Compound & Symmetry & System & Theory & Remark & Result \\
\hline
Ag2ZnI4 (silver tetraiodozincate) & Pmn21 & (010) facet, Ag2I2 termination above Zn, from the bulk band edges & r²SCAN+rVV10 & - & electron affinity 3.74 eV \\
double perovskite Ca2FeMoO6(001) surface & - & 2 O termination above FeMo, from the bulk band edges & r²SCAN+U & - & electron affinity 3.90 eV \\
HoAsO4 (holmium orthoarsenate) & I41/amd & arsenic on the holmium site & HSE06 & further charges may be stable; 4f levels left out & transition level above valence band (+2/+1) 0.63 eV; transition level below conduction band (+2/+1) 5.44 eV; transition level above valence band (+1/0) 0.87 eV; transition level below conduction band (+1/0) 5.21 eV \\
PdGeS3 & C2/m & - & r²SCAN+rVV10 with HSE06 band edges & - & p type limit above valence band 0.05 eV; n type limit below conduction band -0.12 eV \\
InGaO3 II(10-10) surface & - & GaO2 termination above In2O2 & r2SCAN & - & outer atoms move out from slab middle (Ga) -0.24 Å; outer atoms move out from slab middle (O) 0.10 Å \\
thiospinel CoRh2S4(311) surface & - & Rh termination above 3 S, from the bulk band edges & HSE06 & - & ionization energy 5.94 eV \\
Sc-Zr-Co compound Sc3Zr2Co2 & C2/m & (20-1) facet, Zr termination above Sc & r2SCAN & - & tensile surface stress averaged over directions -0.3 N/m \\
Fe7Co & P4/mmm & (101) surface, ending in 2 Fe over 2 Fe and FeCo and, on the other side, ending in 2 Fe over FeCo & r2SCAN & - & mean surface energy 2.81 J/m²; mean tensile surface stress averaged over directions 1.1 N/m \\
D019 Mn3Sn & - & W in dilute solid solution & r2SCAN & it replaces Mn; with a chemical potential of 0.0 eV for the replaced atom & heat of solution from its element 0.85 eV \\
LaSi2P6(130) surface & Cmc21 & P termination above P and 3 P, from the bulk band edges & r2SCAN & - & electron affinity 3.95 eV \\
MnCoP & Pnma & (210) surface, ending in P over Mn & r2SCAN & - & tensile surface stress averaged over directions 1.5 N/m \\
strontium iridium oxide (Sr4Ir6O19) & I23 & (110) facet, Ir termination above SrO2 & r2SCAN & - & work function 5.00 eV \\
potassium cobalt fluoride (K3Co2F7) & C2 & (010) facet, K3Co2F7 termination above K3Co2F7 & r²SCAN+U & - & outer atoms move out from slab middle (K) -0.19 Å; outer atoms move out from slab middle (Co) -0.03 Å \\
Ag10Si4O13 & P-1 & substitutional arsenic on the silicon site, 2i site, fractional coordinates 0.07, 0.97, 0.25, in equilibrium with the competing phases the host would decompose into & r²SCAN with HSE06 band edges & - & formation energy with Fermi level in mid gap 0.40 eV \\
copper magnesium tin telluride (Cu2MgSnTe4) & I-4 & (110) facet, a half layer of Te termination above CuMg, from the bulk band edges & HSE06 & - & ionization energy 5.73 eV \\
sulvanite Cu3VS4 & - & substitutional iron on the copper site & r²SCAN with HSE06 band edges & - & transition level above valence band (+1/0) 0.27 eV; transition level below conduction band (+1/0) 1.77 eV; transition level above valence band (0/-1) 1.87 eV; transition level below conduction band (0/-1) 0.16 eV \\
NdBi2O4Br & P4/mmm & O on Br's site & HSE06 & 4f levels left out & transition level above valence band (+1/-1) 1.02 eV; transition level below conduction band (+1/-1) 1.12 eV \\
Zn2SiO4 (zinc silicate) & I-42m & (301) facet, O (out of ZnO) termination above a half layer of O, Zn (out of ZnO) and Si & r2SCAN & - & outer atoms move out from slab middle (O) 0.03 Å \\
hexagonal La2O3 & P-3m1 & Hf on La's site next to interstitial O & HSE06 & - & net spin moment (charge +2) 1 μB; net spin moment (charge +1) 0 μB; net spin moment (charge -1) 0 μB \\
rutile stannic oxide & - & zinc–nitrogen complex (Zn_Sn–N_O) & PBE0 & N_O–Zn_Sn(+5) may not be converged & transition level above valence band (+5/+3) 0.48 eV \\
4H-silicon carbide & - & migration of the B_C–V_C pair, 1+ charge state & RPA+ on r²SCAN's orbitals & this method missed its lab check & migration barrier (within the (0 0 1) plane) 5.23 eV \\
cesium rubidium cadmium hydride (CsRb2CdH5) & I4/mcm & rubidium self-interstitial, in equilibrium with the host's decomposition products & r²SCAN with HSE06 band edges & - & formation energy with Fermi level at valence band top (charge +1) -0.46 eV; formation energy with Fermi level at valence band top (charge 0) 3.12 eV \\
ThAs2 & P4/nmm & (001) surface, ending in As over Th & r2SCAN & - & outer atoms move out from slab middle (As) 0.07 Å \\
Ga2S3 (gallium sesquisulfide) & C2/m & - & r²SCAN+rVV10 & - & layer electron affinity 4.19 eV; layer thickness between outermost nuclei 6.36 Å; layer spacing in the crystal 9.09 Å; shortest contact between layers 3.62 Å \\